Simulation summary

When Ca3In2Br8 in C2/m is calculated with r²SCAN+rVV10, the mean Bader basin volume (Ca) is 13.7 Å³, the mean Bader basin volume (In) is 32.8 Å³ and the mean Bader basin volume (Br) is 41.8 Å³.
When Pt3In2Ge in Cmcm is calculated with r2SCAN, the mean Bader basin volume (Pt) is 21.7 Å³, the mean Bader basin volume (In) is 17.3 Å³ and the mean Bader basin volume (Ge) is 13.8 Å³.
When Ga5Cu2Sc5 in C2/m is calculated with r2SCAN, the mean Bader basin volume (Sc) is 12.2 Å³, the mean Bader basin volume (Cu) is 17.8 Å³ and the mean Bader basin volume (Ga) is 23.4 Å³.
We ran r2SCAN on Y3Cu2Zn in P4/mmm and found that its mean Bader basin volume (Y) is 17.0 Å³, its mean Bader basin volume (Cu) is 25.3 Å³ and its mean Bader basin volume (Zn) is 26.5 Å³.
We ran r2SCAN on OsGd2B6 in Pbam and found that its mean Bader basin volume (Gd) is 14.1 Å³, its mean Bader basin volume (Os) is 16.2 Å³ and its mean Bader basin volume (B) is 9.0 Å³.
When In5AgZr6 in Cmmm is calculated with r2SCAN, the mean Bader basin volume (Zr) is 18.1 Å³, the mean Bader basin volume (Ag) is 23.5 Å³ and the mean Bader basin volume (In) is 25.3 Å³.
When AgRbI3 in Cmc21 is calculated with r²SCAN+rVV10, the mean Bader basin volume (Rb) is 29.9 Å³, the mean Bader basin volume (Ag) is 25.2 Å³ and the mean Bader basin volume (I) is 49.2 Å³.
When GaIr5Sc2Si2 in P4/mbm is calculated with r2SCAN, the mean Bader basin volume (Sc) is 9.9 Å³, the mean Bader basin volume (Ir) is 20.7 Å³, the mean Bader basin volume (Ga) is 11.8 Å³ and the mean Bader basin volume (Si) is 7.9 Å³.
We ran r²SCAN+rVV10 on C14H16O8S in P21 and found that its mean Bader basin volume (C) is 8.8 Å³, its mean Bader basin volume (H) is 6.0 Å³, its mean Bader basin volume (O) is 15.8 Å³ and its mean Bader basin volume (S) is 5.5 Å³.
When AsTe5 in Cmmm is calculated with r²SCAN+rVV10, the mean Bader basin volume (As) is 22.1 Å³ and the mean Bader basin volume (Te) is 31.7 Å³.
When Al2Ni3Y in P6/mmm is calculated with r2SCAN, the mean Bader basin volume (Y) is 15.0 Å³, the mean Bader basin volume (Ni) is 18.8 Å³ and the mean Bader basin volume (Al) is 8.5 Å³.
We ran r²SCAN+rVV10 on C12H16O6 in P-1 and found that its mean Bader basin volume (C) is 7.2 Å³, its mean Bader basin volume (H) is 6.4 Å³ and its mean Bader basin volume (O) is 16.1 Å³.
When SnInY4C2 in P-6m2 is calculated with r2SCAN, the mean Bader basin volume (Y) is 16.0 Å³, the mean Bader basin volume (In) is 39.1 Å³, the mean Bader basin volume (Sn) is 38.0 Å³ and the mean Bader basin volume (C) is 20.4 Å³.
When Ga8InFr3 in I-4m2 is calculated with r2SCAN, the mean Bader basin volume (Fr) is 37.9 Å³, the mean Bader basin volume (In) is 29.6 Å³ and the mean Bader basin volume (Ga) is 24.4 Å³.
When TaZnGa in Amm2 is calculated with r2SCAN, the mean Bader basin volume (Ta) is 17.0 Å³, the mean Bader basin volume (Zn) is 13.0 Å³ and the mean Bader basin volume (Ga) is 14.4 Å³.
When BiSrS3 in P212121 is calculated with r²SCAN+rVV10, the mean Bader basin volume (Sr) is 18.4 Å³, the mean Bader basin volume (Bi) is 22.9 Å³ and the mean Bader basin volume (S) is 27.9 Å³.
We ran r2SCAN on Co3FeS8 in R-3 and found that its mean Bader basin volume (Co) is 9.7 Å³, its mean Bader basin volume (Fe) is 9.3 Å³ and its mean Bader basin volume (S) is 16.0 Å³.
When Fe6Y12Ge in Im-3 is calculated with r2SCAN, the mean Bader basin volume (Y) is 20.7 Å³, the mean Bader basin volume (Fe) is 27.7 Å³ and the mean Bader basin volume (Ge) is 43.1 Å³.
When C12H14ClN4O7Re in P-1 is calculated with r²SCAN+rVV10, the mean Bader basin volume (Re) is 13.6 Å³, the mean Bader basin volume (C) is 9.6 Å³, the mean Bader basin volume (O) is 18.2 Å³, the mean Bader basin volume (N) is 13.6 Å³, the mean Bader basin volume (H) is 5.7 Å³ and the mean Bader basin volume (Cl) is 5.5 Å³.
When RhHg2KF8 in P2/m is calculated with r2SCAN, the mean Bader basin volume (K) is 17.3 Å³, the mean Bader basin volume (Hg) is 18.6 Å³, the mean Bader basin volume (Rh) is 11.9 Å³ and the mean Bader basin volume (F) is 13.1 Å³.
When C10H6CdN10O6 in C2/c is calculated with r²SCAN+rVV10, the mean Bader basin volume (Cd) is 14.7 Å³, the mean Bader basin volume (C) is 8.3 Å³, the mean Bader basin volume (O) is 15.7 Å³, the mean Bader basin volume (N) is 12.0 Å³ and the mean Bader basin volume (H) is 6.0 Å³.
We ran r2SCAN on Ti4GeSb7 in Pm and found that its mean Bader basin volume (Ti) is 11.6 Å³, its mean Bader basin volume (Ge) is 20.3 Å³ and its mean Bader basin volume (Sb) is 26.8 Å³.
When Np2YO6 in P-1 is calculated with r²SCAN+U, the mean Bader basin volume (Y) is 12.2 Å³, the mean Bader basin volume (Np) is 14.9 Å³ and the mean Bader basin volume (O) is 12.5 Å³.
We ran r2SCAN on TaHfCa2N4 in P2/m and found that its mean Bader basin volume (Ca) is 11.4 Å³, its mean Bader basin volume (Hf) is 10.7 Å³, its mean Bader basin volume (Ta) is 10.8 Å³ and its mean Bader basin volume (N) is 13.9 Å³.
We ran r²SCAN+rVV10 on Ga3TlI4 in Cmmm and found that its mean Bader basin volume (Tl) is 32.0 Å³, its mean Bader basin volume (Ga) is 24.9 Å³ and its mean Bader basin volume (I) is 45.9 Å³.
When RbNpO4 in P21/c is calculated with r2SCAN, the mean Bader basin volume (Rb) is 26.4 Å³, the mean Bader basin volume (Np) is 13.8 Å³ and the mean Bader basin volume (O) is 16.1 Å³.
When CaCo2Ga2 in P4/nmm is calculated with r2SCAN, the mean Bader basin volume (Ca) is 13.2 Å³, the mean Bader basin volume (Co) is 16.8 Å³ and the mean Bader basin volume (Ga) is 18.0 Å³.
When CuPd2 in I4/mmm is calculated with r2SCAN, the mean Bader basin volume (Pd) is 15.2 Å³ and the mean Bader basin volume (Cu) is 10.9 Å³.
We ran r2SCAN on NpCm2N4 in Pbam and found that its mean Bader basin volume (Np) is 15.0 Å³, its mean Bader basin volume (Cm) is 17.5 Å³ and its mean Bader basin volume (N) is 13.4 Å³.
When Y10C3Bi4 in I4/mmm is calculated with r²SCAN+rVV10, the mean Bader basin volume (Y) is 17.4 Å³, the mean Bader basin volume (C) is 18.9 Å³ and the mean Bader basin volume (Bi) is 47.0 Å³.
When Fe2Ba2LiN3 in C2/c is calculated with r2SCAN, the mean Bader basin volume (Li) is 3.6 Å³, the mean Bader basin volume (Ba) is 26.1 Å³, the mean Bader basin volume (Fe) is 15.8 Å³ and the mean Bader basin volume (N) is 16.6 Å³.
We ran r2SCAN on Zn8Ag4Mg in Pmm2 and found that its mean Bader basin volume (Mg) is 8.4 Å³, its mean Bader basin volume (Ag) is 19.5 Å³ and its mean Bader basin volume (Zn) is 15.4 Å³.